Simulation summary

formula & symmetry & functional & result \\
\hline
Nb6BiSb & Pm-3 & r²SCAN & enthalpy of formation -0.2 eV/atom \\
TiGaAl$_2$ & I4/mmm, tetragonal & r²SCAN & interband contribution to ε$_2$ at 0.5 eV 22; interband contribution to ε$_2$ at 0.75 eV 14; interband contribution to ε$_2$ at 1 eV 11; interband contribution to ε$_2$ at 1.25 eV 12; interband contribution to ε$_2$ at 1.5 eV 19; interband contribution to ε$_2$ at 2 eV 21 \\
VPdCu & P4/nmm, tetragonal & r²SCAN & calculated energy gap 0.0 eV \\
NiCu$_4$Zn$_{15}$ & P4/mmm, tetragonal & r²SCAN & bare plasma frequency ω$_{pl}$ 7.95 eV; rms Fermi velocity ⟨v_F²⟩^(1/2) 12.0 ×10⁵ m/s; bulk resistivity × electron mean free path 9.68 ×10⁻¹⁶ Ω m²; lowest free-carrier plasma energy 7.74 eV; ħω_p (max) 8.06 eV; best-axis ρλ 9.39 ×10⁻¹⁶ Ω m² \\